Simulation summary

## wurtzite AlN in P63mc
r2SCAN results
mean coefficient of linear thermal expansion at 100 K: 0.2 ppm/K
mean coefficient of linear thermal expansion at 200 K: 1.6 ppm/K
mean coefficient of linear thermal expansion at 300 K: 3.1 ppm/K
mean coefficient of linear thermal expansion at 400 K: 4.1 ppm/K
mean coefficient of linear thermal expansion at 500 K: 4.7 ppm/K
mean coefficient of linear thermal expansion at 700 K: 5.3 ppm/K
observed: linear thermal expansion coefficient = 4 10⁻⁶/K (298 to 473 K)